MACE-MPA-0 (machine-learned potential) predicts that Zr3Mo3Ge2Si [P-62m] (remark: without LO-TO splitting) has a highest zone-center phonon frequency of 414 cm⁻¹.
HSEsol predicts that Ga4Al2PSb5 [P3m1] (+2.25% uniaxial strain along [1-100], other dimensions held) has a calculated smallest direct gap of 0.231 eV.
GW (G0W0@r²SCAN) gives AgGaOS [P1] (ordered, space group P1, 60% unlike pairs) (remark: doubtful: a label or description may not fit the structure that was computed) a calculated band gap of 1.8 eV.
PBEsol gives Cu₆Ir [R3̄m] a density of states within about 0.2 eV of the Fermi level of 0.412 states/eV per atom.